- Sr2AcPaN4 [P2/m]: r²SCAN electron DOS effective mass 0.53 m₀, effective density of states in the conduction band at room temperature 9.6e+18 per cm³, CB1–CB2 separation 0.54 eV, mh 0.99 m₀, density of states effective mass of holes 1.5 m₀, effective density of states in the valence band at room temperature 4.7e+19 per cm³
- CdGeIrO6 [P-31c]: r²SCAN electron DOS effective mass 3.7 m₀, effective density of states in the conduction band at room temperature 1.8e+20 per cm³, E(next same-spin CB) − E(lowest CB) 0.00 eV, mh 3.4 m₀, density of states effective mass of holes 5.1 m₀, effective density of states in the valence band at room temperature 2.9e+20 per cm³
- Nowotny–Juza MgLiAs: r²SCAN electron DOS effective mass 0.68 m₀, effective density of states in the conduction band at room temperature 1.4e+19 per cm³, CB1–CB2 separation 1.87 eV, mh 0.63 m₀, density of states effective mass of holes 2.5 m₀, effective density of states in the valence band at room temperature 9.8e+19 per cm³
- Na3Cd2TcO6 [C2/m]: r²SCAN electron DOS effective mass 7.7 m₀, effective density of states in the conduction band at room temperature 5.4e+20 per cm³, E(next same-spin CB) − E(lowest CB) 0.79 eV, mh 4.1 m₀, density of states effective mass of holes 8.1 m₀, effective density of states in the valence band at room temperature 5.8e+20 per cm³
- monoclinic Ga4Y2Sr6O15 [C2]: r²SCAN electron DOS effective mass 0.42 m₀, effective density of states in the conduction band at room temperature 6.9e+18 per cm³, CB1–CB2 separation 1.25 eV, mh 13 m₀, density of states effective mass of holes 9.4 m₀, effective density of states in the valence band at room temperature 7.2e+20 per cm³
- rhombohedral WSrF6 [R-3]: r²SCAN+U electron DOS effective mass 10 m₀, effective density of states in the conduction band at room temperature 8e+20 per cm³, E(next same-spin CB) − E(lowest CB) 1.95 eV, energy of the opposite-spin conduction band minimum above the CBM 1.05 eV, mh 17 m₀, density of states effective mass of holes 12 m₀
- trigonal RuZnRbBr6 [P312]: r²SCAN+rVV10 electron DOS effective mass 2.7 m₀, effective density of states in the conduction band at room temperature 1.1e+20 per cm³, E(next same-spin CB) − E(lowest CB) 1.33 eV, energy of the opposite-spin conduction band minimum above the CBM 1.25 eV, mh 6.3 m₀, density of states effective mass of holes 5.3 m₀
- monoclinic PdAgCl3 [C2/m]: r²SCAN+rVV10 electron DOS effective mass 2.6 m₀, effective density of states in the conduction band at room temperature 1.1e+20 per cm³, CB1–CB2 separation 0.46 eV, mh 2.3 m₀, density of states effective mass of holes 5.2 m₀, effective density of states in the valence band at room temperature 3e+20 per cm³
- Fe5V(PO4)6 [P1]: r²SCAN+U electron DOS effective mass 26 m₀, effective density of states in the conduction band at room temperature 3.3e+21 per cm³, E(next same-spin CB) − E(lowest CB) 0.00 eV, energy of the opposite-spin conduction band minimum above the CBM 0.21 eV, density of states effective mass of holes 15 m₀, effective density of states in the valence band at room temperature 1.4e+21 per cm³
- Cs2ThI4Br2 [C2/m]: r²SCAN+rVV10 electron DOS effective mass 5.4 m₀, effective density of states in the conduction band at room temperature 3.1e+20 per cm³, CB1–CB2 separation 0.00 eV, mh 2.4 m₀, density of states effective mass of holes 5.4 m₀, effective density of states in the valence band at room temperature 3.1e+20 per cm³
- rhombohedral Pu2SeF4 [R-3m]: r²SCAN electron DOS effective mass 2.4 m₀, effective density of states in the conduction band at room temperature 9.6e+19 per cm³, E(next same-spin CB) − E(lowest CB) 0.21 eV, energy of the opposite-spin conduction band minimum above the CBM 1.62 eV, mh 2.1 m₀, density of states effective mass of holes 2.3 m₀
- orthorhombic Ir2RuBa4O10 [Cmc21]: r²SCAN electron DOS effective mass 9.0 m₀, effective density of states in the conduction band at room temperature 6.7e+20 per cm³, E(next same-spin CB) − E(lowest CB) 0.00 eV, energy of the opposite-spin conduction band minimum above the CBM 0.22 eV, mh 3.5 m₀, density of states effective mass of holes 5.6 m₀